{"formula": "LaYIrGa", "case": "slab model of the (010) surface, about 10 Å thick, orientation given in the ordered crystal's axes, with aluminum in place of the outermost gallium", "xc": "DFT (PBEsol)", "mean distance to the nearest neighbour [Å]": 2.701, "height between the outermost atoms [Å]": 8.669, "distance from a replaced site to the nearest atom of the rest of the film [Å]": 2.498}
{"formula": "monoclinic ordered In0.5Al0.5As0.375Sb0.625", "sg": "Cm", "xc": "HLE16", "theoretical widest gap near the Fermi level [eV]": 0.355, "theoretical gap between filled and empty levels [eV]": 0.355}
{"formula": "hexagonal HfTa2AlC2", "sg": "P63/mmc", "case": "nitrogen at the carbon position, 1 in every 16 substituted", "xc": "hybrid DFT (HSE06)", "density of states within about 0.4 eV of the Fermi level [states/eV per atom]": 0.233}
{"formula": "tetragonal CsKPdH2", "sg": "I4mm", "xc": "DFT (PBEsol)", "elastic Debye temperature [K]": 138.9}
{"formula": "orthorhombic FeNi5(010) surface", "sg": "Cmmm", "case": "20.8 Å slab", "xc": "MACE-MPA-0 (machine-learned potential)", "surface energy [J/m²]": 2.35}
{"formula": "monoclinic Ag2In2SO3", "sg": "Pm", "case": "neutral silver vacancy (next to 1 O and 1 S), 32-atom supercell, referenced to the pure elements", "xc": "DFT (r2SCAN)", "remark": "doubtful: it includes the strain energy of another functional's geometry", "formation energy [eV]": 0.47}
{"formula": "Mg4In3", "sg": "Immm", "xc": "MACE-MPA-0 (machine-learned potential)", "bulk modulus [GPa]": 37}
{"formula": "tetragonal Zr2TiNi4Sb4", "sg": "I-42m", "case": "neutral titanium-on-zirconium antisite, 33-atom supercell, referenced to the pure elements", "xc": "SevenNet-l3i5 (machine-learned potential)", "formation energy [eV]": 0.35}